First-principles data

## clean NiAl(110), surface Al atom (bonded to 6 Ni and 4 Al, and to N of the adsorbate; 0.1 Å above the adsorbate-free surface's top heavy atom) beside intact adsorbed NO, adsorption density 1.08 nm⁻²
r²SCAN+rVV10 results
shortest bond length Al-Ni: 2.42 Å
longest bond length Al-Ni: 2.70 Å
shortest bond length Al-Al: 2.93 Å
longest bond length Al-Al: 2.96 Å
bond length Al-N (to the adsorbate): 1.93 Å